Formula; Symmetry; System; Functional; Remark; Result
Hf3ZrS7Te; No. 156; substitutional arsenic impurity at the sulfur site (As_S) (site 4 of 7), 1 out of 28; HISS; -; DOS within ~0.4 eV of EF 0.119 states/eV per atom
Ti3C2N; C2/m; Hf substituting for Ti (site 2 of 2), 1 in 15; r²SCAN+D3(BJ)-ATM+SOC; -; DOS within ~0.4 eV of EF 0.252 states/eV per atom
GdPdCd; P-62m; Y substituting for Gd, 16.7% Y; DFT-PBEsol; -; "DOS within ~0.4 eV of EF 0.949 states/eV per atom; spin polarization around the Fermi energy -26.62 %; total spin moment ms of the cell 35.99 μB; maximum atom-resolved spin moment 7.031 μB"
In4AlAs3Sb2; No. 160; substitutional tellurium impurity at the antimony site (Te_Sb) (next to 4 In), 1 out of 8; DFT-HSE06; doubtful; DOS within ~0.4 eV of EF 0.111 states/eV per atom
Ti2VN3; P21/m; -; DFT-PBEsol; -; DOS within ~0.4 eV of EF 0.506 states/eV per atom
Pd5Zn6; C2/m; -; rev-vdW-DF2; -; DOS within ~0.4 eV of EF 0.313 states/eV per atom
eta2-AlCu; No. 12; substitutional cadmium impurity at the aluminum site (Cd_Al) (next to 5 Al and 6 Cu), 1 out of 15; DFT-r2SCAN; -; DOS within ~0.4 eV of EF 0.190 states/eV per atom
KV2Cl6; No. 162; -; DFT-r2SCAN; -; "DOS within ~0.4 eV of EF 0.498 states/eV per atom; spin polarization around the Fermi energy 100 %; maximum atom-resolved spin moment 2.290 μB"
V5RhSi2; No. 115; substitutional ruthenium impurity at the rhodium site (Ru_Rh), 1 out of 4; DFT-PBEsol; -; DOS within ~0.4 eV of EF 0.651 states/eV per atom
ZnOsF6; No. 148; substitutional niobium impurity at the osmium site (Nb_Os), 1 out of 4; r²SCAN+D3(BJ)-ATM; doubtful: the run may have ended in a false, metastable or unconverged electronic or spin state; "DOS within ~0.4 eV of EF 0.363 states/eV per atom; spin polarization around the Fermi energy -74.69 %; maximum atom-resolved spin moment 1.058 μB"
La13Zn2; No. 2; neutral interstitial lanthanum (La_i), supercell of 30 atoms; vdW-DF-C09; -; DOS within ~0.4 eV of EF 1.352 states/eV per atom
Rh3Pt; No. 221; neutral nitrogen at an interstitial site (N_i), supercell of 32 atoms; DFT-r2SCAN; -; DOS within ~0.4 eV of EF 1.439 states/eV per atom
Sc4BiSe3; No. 47; neutral antisite bismuth on the scandium sublattice (Bi_Sc) (site 3 of 3), supercell of 32 atoms; DFT (LDA); -; DOS within ~0.4 eV of EF 0.589 states/eV per atom
Mg5RhAg; P4/mmm; neutral Rh vacancy, 28-atom cell; mBEEF; -; DOS within ~0.4 eV of EF 0.415 states/eV per atom
Sr4SbP2; No. 122; -; DFT-PBEsol; -; DOS within ~0.4 eV of EF 0.763 states/eV per atom
Cu14ZnGe; Amm2; neutral Cu vacancy (site 3 of 7), 48-atom cell; SG4; -; DOS within ~0.4 eV of EF 0.308 states/eV per atom
B11 TiAu; No. 129; substitutional lithium impurity at the titanium site (Li_Ti), 1 out of 16; DFT-HSE06; -; DOS within ~0.4 eV of EF 0.481 states/eV per atom
Pt5Zn3; No. 65; -; optB86b-vdW; -; DOS within ~0.4 eV of EF 0.515 states/eV per atom
B2 NiMn; -; substitutional gold impurity at the nickel site (Au_Ni), 1 out of 16; DFT-PBEsol; -; "DOS within ~0.4 eV of EF 0.804 states/eV per atom; spin polarization around the Fermi energy -44.44 %; total spin moment ms of the cell 68.21 μB; maximum atom-resolved spin moment 3.437 μB"
Mg2Au3Ag3; No. 71; substitutional nickel impurity at the gold site (Ni_Au) (14-fold site), 1 out of 12; DFT (LDA); -; DOS within ~0.4 eV of EF 0.302 states/eV per atom
Hf4CuGaC2; No. 187; substitutional lithium impurity at the copper site (Li_Cu), 1 out of 4; MS0; -; DOS within ~0.4 eV of EF 0.482 states/eV per atom
BaMg6Sn2; No. 123; -; rev-vdW-DF2; -; DOS within ~0.4 eV of EF 0.305 states/eV per atom
MnCu3Te4; P-43m; -; DFT (LDA); -; "DOS within ~0.4 eV of EF 0.466 states/eV per atom; spin polarization around the Fermi energy 50.92 %; maximum atom-resolved spin moment 2.426 μB; magnetocrystalline anisotropy per atom (positive favours an easy axis over an easy plane) 0.000 meV atom⁻¹; Ku 0.000 MJ/m³; mL (most magnetic element) 0.108 μB"
A15 Mo3Ge; No. 223; substitutional bismuth impurity at the molybdenum site (Bi_Mo), 1 out of 24; HISS; -; DOS within ~0.4 eV of EF 0.412 states/eV per atom
ScRh2CoC; P4/mmm; -; mTASK; -; DOS within ~0.4 eV of EF 0.313 states/eV per atom
GeSi3C; No. 160; substitutional aluminum impurity at the silicon site (Al_Si) (site 3 of 6), 1 out of 18; DFT (LDA); -; DOS within ~0.4 eV of EF 0.132 states/eV per atom
TaHf2S4Se2; No. 8; -; MS0; -; DOS within ~0.4 eV of EF 0.436 states/eV per atom
TaMo3W2Al2; No. 107; -; DFT-r2SCAN; -; "DOS within ~0.4 eV of EF 0.838 states/eV per atom; G_Hill 68.55 GPa; isotropic Young's modulus in the Voigt–Reuss–Hill (VRH) scheme 186.3 GPa; enthalpy of mixing ΔH_mix from the P4/mmm end members Ta2WAl and Mo2WAl 25.62 meV atom⁻¹; Poisson's ratio (Hill) 0.359; vL (polycrystal) 5.164 km s⁻¹"
Sr2Bi3; No. 52; -; DFT-PBEsol; -; DOS within ~0.4 eV of EF 0.352 states/eV per atom
BaAu3Si; No. 12; substitutional hafnium impurity at the barium site (Hf_Ba), 1 out of 6; SOGGA; -; DOS within ~0.4 eV of EF 0.386 states/eV per atom
TaNb3Cr8; No. 115; -; BEEF-vdW; -; DOS within ~0.4 eV of EF 1.131 states/eV per atom
AgZnGa; No. 156; -; DFT-r2SCAN; doubtful; DOS within ~0.4 eV of EF 0.322 states/eV per atom